{"formula": "AlCuPt2", "sg": "I4/mmm", "case": "gallium-for-aluminum substitution (GaAl), sublattice concentration 1/8", "xc": "r2SCAN meta-GGA", "density of states within about 0.4 eV of the Fermi energy [states/eV per atom]": 0.241}
{"formula": "GaNb6Ti", "sg": "Amm2", "case": "tungsten-for-titanium substitution (WTi), sublattice concentration 1/4", "xc": "mBEEF", "density of states within about 0.4 eV of the Fermi energy [states/eV per atom]": 0.990}
{"formula": "Al4Co2Ir", "sg": "R-3m", "case": "(0001) facet, film 19.4 angstroms in thickness", "xc": "HSE12s", "calculated bandgap energy [eV]": 0.0}
{"formula": "pyrite-type N2Pd", "case": "chromium-for-palladium substitution (CrPd), sublattice concentration 1/16", "xc": "DFT (PBEsol)", "remark": "doubtful: the moment doesn't fit the electron count, so bands are partly filled on this k-mesh", "net spin magnetic moment per cell [Bohr magnetons]": 2.819, "highest spin moment of any atom [Bohr magnetons]": 2.486}
{"formula": "YSc2Al", "sg": "P4/mmm", "case": "La substituting for Y, 1 in 8", "xc": "OFR2", "remark": "doubtful: it includes the strain energy of another functional's geometry", "ΔE_sub [eV]": 0.2}
{"formula": "BeP2", "sg": "P41212", "xc": "HSEsol", "calculated minimum direct band gap [eV]": 2.114}
{"formula": "ITaTe4", "sg": "P-1", "case": "two-dimensional (2D) nanosheet, layer count 1", "xc": "PET-OMat-S+D3(BJ) (machine-learned potential)", "cleavage energy [J/m^2]": 0.4}
{"formula": "AgCr2S4", "sg": "C2/m", "case": "(001) facet, film 5.3 angstroms in thickness", "xc": "PBEsol+DMFT", "maximum dynamically screened moment of a d shell in the paramagnetic state [Bohr magnetons]": 0.499, "largest instantaneous d-shell magnetic moment [Bohr magnetons]": 1.952, "ratio of the quasiparticle effective mass to the band mass": 1.382}